First-principles data

compound  symmetry  system  functional  remark  result
LaY2Ni4Zn2  C2/m  (010) surface, 6.2 Å film  HSE06 hybrid DFT  -  workfunction 3.31 eV
niobium monoxide(110) surface  Pm-3m  3.9 Å film  r2SCAN meta-GGA  -  density of electronic states g(E) within roughly 0.2 eV on either side of the Fermi level 0.780 states/eV per atom
Zr5SnGe2 (zirconium tin germanide)  Fmmm  Ga at the Sn position (Ga_{Sn}), 1 in 4  WC  -  density of electronic states g(E) within roughly 0.4 eV on either side of the Fermi level 0.986 states/eV per atom
BaAs3 (barium arsenide)  C2/m  -  PBEsol+D3  -  density of electronic states g(E) within roughly 0.4 eV on either side of the Fermi level 0.162 states/eV per atom
LaTlSeTe  R3m  (11-20) surface, 6.7 Å film  rSCAN  -  ionisation energy 4.47 eV
LaTiO3  P-1  -  HSE06 hybrid DFT  -  density of electronic states g(E) within roughly 0.4 eV on either side of the Fermi level 0.106 states/eV per atom
ZrTaV2Ge2 (zirconium tantalum vanadium germanide)  P4mm  -  rev-vdW-DF2  -  density of electronic states g(E) within roughly 0.4 eV on either side of the Fermi level 0.497 states/eV per atom
ZnV2O6  Amm2  (110) surface, 3.7 Å film  vdW-DF-cx  doubtful: it includes the strain energy of another functional's geometry  E_surf 0.39 J m-2
digallium pentatelluride  I4/m  Cr at the Ga position (Cr_{Ga}), 1 in 8  HSE06 hybrid DFT  -  computed highest occupied to lowest unoccupied eigenvalue gap 0.836 eV; total spin magnetic moment of the cell 3 μ_B; largest atomic spin magnetic moment 3.519 μ_B
LaYAu4  P4/mmm  -  HSE06 hybrid DFT  doubtful: it includes the strain energy of another functional's geometry  E_form -0.82 eV per atom
intermetallic Ba2SrPd9  C2/m  neutral vacant Pd site (Va_{Pd}) (site 1 of 3), 36-atom cell  DFT (PBEsol)  doubtful: it relaxed to a cell whose proportions differ from the given one's by over 8%  density of electronic states g(E) within roughly 0.4 eV on either side of the Fermi level 0.686 states/eV per atom
Ta3NbC (tantalum niobium carbide)  P-1  -  vdW-DF3-opt2  -  density of electronic states g(E) within roughly 0.4 eV on either side of the Fermi level 0.664 states/eV per atom
MgNi2Si2  I4/mmm  (100) surface, 11.4 Å film  r2SCAN+rVV10  -  E_surf 1.68 J m-2
A15 triniobium tin  Pm-3n  Mo at the Sn position (Mo_{Sn}), 1 in 8  HSE06 hybrid DFT  -  density of electronic states g(E) within roughly 0.4 eV on either side of the Fermi level 0.803 states/eV per atom
SrSnF6  Fm-3m  -  r2SCAN meta-GGA  -  conduction-band effective mass 0.71 m0
Ag2CrGaO4 (silver chromium gallium oxide)  C2/m  -  r2SCAN meta-GGA  -  cell parameter a 5.144 angstrom; length of lattice vector b 2.988 angstrom; cell parameter along the c axis 12.42 angstrom